Computed values

1. NiPSe3 (C2/m), point defect Si_P, 1 out of 6: HSE (remark: not the ground state) theoretical widest gap near the Fermi level 1.285 eV, theoretical gap between filled and empty levels 0.000 eV, net spin moment of the cell 11 μB, largest spin moment on one atom 1.464 μB [experiment: undoped NiPSe3 (C2/m): optical gap = 1.2 eV]
2. Ca2HgBr6 (C2/m), neutral point defect V_Br (next to 1 Ca and 2 Hg), 27-site supercell: r2SCAN+D3(BJ) theoretical widest gap near the Fermi level 1.835 eV, theoretical gap between filled and empty levels 0.000 eV
3. In6TeS2Se3 (P3m1): r2SCAN+D4 theoretical widest gap near the Fermi level 0.717 eV, theoretical gap between filled and empty levels 0.717 eV
4. Cu2InAlS3Se (P1): DD-RSH-CAM theoretical widest gap near the Fermi level 2.428 eV, theoretical gap between filled and empty levels 2.428 eV
5. zinc-blende BeSe (F-43m), point defect Cr_Be, 1 out of 27: HSE (remark: doubtful: differences from other cells or methods may come from unequal k-meshes, smearings or other settings) theoretical widest gap near the Fermi level 1.110 eV, theoretical gap between filled and empty levels 1.089 eV [experiment: undoped BeSe (adamantine, F-43m): band gap = 4.3 eV (300 K)]
6. hexagonal La2O2S (P-3m1), biaxially strained by +3% in the (0001) plane: MS2 theoretical widest gap near the Fermi level 3.301 eV, theoretical gap between filled and empty levels 3.301 eV
7. HoBi2O4Cl (P4/mmm), Sc substituting for Ho, 1 in 4: r²SCAN (remark: doubtful) theoretical widest gap near the Fermi level 1.597 eV
8. YMoN3 (Ama2), neutral point defect Y_i, 30-site supercell: HSE theoretical widest gap near the Fermi level 1.196 eV, theoretical gap between filled and empty levels 0.000 eV
9. MgBiO3 (R-3), neutral point defect H_i, 70-site supercell: SOGGA theoretical widest gap near the Fermi level 0.525 eV, theoretical gap between filled and empty levels 0.000 eV
10. Mg2Sn3ZnO6 (Pm), neutral point defect V_Mg (site 2 of 2), 24-site supercell: HSE06+D3(BJ) theoretical widest gap near the Fermi level 1.375 eV, theoretical gap between filled and empty levels 1.375 eV
11. Cs2PtCl4 (P4/mmm), neutral point defect V_Cs, 28-site supercell: DD-RSH-CAM theoretical widest gap near the Fermi level 4.735 eV, theoretical gap between filled and empty levels 0.359 eV, net spin moment of the cell 1 μB, largest spin moment on one atom 0.148 μB
12. KNaSr2Br6 (R3), neutral Br vacancy (site 1 of 2), 30-atom cell: HSE theoretical widest gap near the Fermi level 4.016 eV, theoretical gap between filled and empty levels 0.616 eV, net spin moment of the cell 1 μB, largest spin moment on one atom 0.053 μB